DFT results

Task: estimate the r²SCAN+rVV10 result for the reaction W-O + NH3 → W-NH2 + H-O of one molecule with one W-O bond in amorphous WO3 (at one 1.83 Å bond picked for a low product, with the attacked W bonded to 6 O, and the leaving O to 2 W at an angle of 112° to the bond, with the molecule beside it, before it reacts) (remark: a learned potential made the glass; other bonds change too; its cells are open ones, with large voids).
Answer: QTAIM charge of the attacked W center 3.03 e, Bader charge q(O) of the leaving atom -1.04 e, Bader charge of the nitrogen from the molecule -1.23 e and Bader charge on the transferred H atom 0.51 e

Q: What does HSE give for the complex formed by a N substitutional on O and a Ga substitutional on In (N_{O}–Ga_{In}) in bixbyite In₂O₃ (charge +3, spin 1, on the In site with 6 O at a mean 2.19 Å, about C1 symmetry, nucleus: In with 5 O at 2.08 to 2.17 Å, 2.9 Å from the atom with the most spin) (remark: the ground state is unsure; the isotropic part lacks core polarization)?
A: The ¹¹⁵In isotropic hyperfine constant is -21.7 MHz and the ¹¹⁵In dipolar hyperfine coupling T (A∥ = A_iso + 2T) is 2.30 MHz.

Task: estimate the rev-vdW-DF2 result for the band of the antisymmetric W-F stretch of F bonded to W (the higher in wavenumber of 2 such; 2 modes per cell) at the reacting site after the step O-WF5* + H2O → O-WF4(OH)* + HF (earlier: WF6 binds at O-H and loses F as HF) on a-InGaZnO₄ terminated by OH at an areal density of 6.9 nm⁻² (cell area 1.2 nm²) (remark: not checked against measurements; one small patch, and a learned potential made the glass; the product may have lower forms; less sure, as it couples to atoms that were held).
Answer: out-of-plane IR intensity per cell 16 km/mol

Task: estimate the LAK on r²SCAN geometries result for Li-doped ZnSe (F-43m, 3.4×10²⁰ cm⁻³, 1.56% of Zn sites substituted) (without spin-orbit coupling, periodic arrangement of neutral dopant atoms, undoped bulk r2SCAN cell dimensions) (remark: the same calculation in HSE06 missed its lab check).
Answer: band-filling shift of the absorption edge for as many holes in the rigid bands of the dopant-free host 0.178 eV, Drude effective mass for an equal density of holes in the rigid bands of the undoped host 0.702 mₑ and unscreened plasma energy of the undoped host in the rigid-band approximation at the same hole concentration 0.821 eV